Computed values

orthorhombic Zn6Cd2SeTe7 (Pmm2) by WC (remark: doubtful: it includes the strain energy of another functional's geometry) => enthalpy of mixing ΔH_mix from the Pmm2 end members Zn8SeTe7 and Cd8SeTe7 22.22 meV/atom